phonons alone in r2SCAN, at 300 K gives Ba2Nd3Te6 (C2/m) a mean free path of electrons at 300 K in r2SCAN of 9.2 nm.
phonons alone in r2SCAN, at 300 K predicts that HoPtAl (Pnma) has a mean free path of electrons at 300 K in r2SCAN of 7.5 nm.
phonons alone in r2SCAN, at 300 K gives Sc5P4Se (I4/m) a mean free path of electrons at 300 K in r2SCAN of 18.1 nm.
phonons alone in r2SCAN, at 300 K gives Hf2PbC MAX phase a mean free path of electrons at 300 K in r2SCAN of 8.5 nm.
phonons alone in r2SCAN, at 300 K predicts that Sc2PdCu2 (I4/mmm) has a mean free path of electrons at 300 K in r2SCAN of 10.4 nm.
phonons alone in r2SCAN, at 300 K predicts that Sr3Cu4Ge4 (Immm) has a mean free path of electrons at 300 K in r2SCAN of 6.2 nm.
phonons alone in r2SCAN, at 300 K predicts that Ca2Au6Ge3 (R-3c) has a mean free path of electrons at 300 K in r2SCAN of 2.9 nm.
phonons alone in r2SCAN, at 300 K gives Zr3Ta2C5 (R-3m) a mean free path of electrons at 300 K in r2SCAN of 6.2 nm.
phonons alone in r2SCAN, at 300 K gives KCuSn2 (Cmcm) a mean free path of electrons at 300 K in r2SCAN of 9.1 nm.
phonons alone in r2SCAN, at 300 K gives Th2CuC2 (I4/mmm) a mean free path of electrons at 300 K in r2SCAN of 6.2 nm.
phonons alone in r2SCAN, at 300 K gives Sc2CuAl3 (R-3m) a mean free path of electrons at 300 K in r2SCAN of 7.4 nm.
phonons alone in r2SCAN, at 300 K gives NdZrH4 (P4/mmm) a mean free path of electrons at 300 K in r2SCAN of 11.9 nm.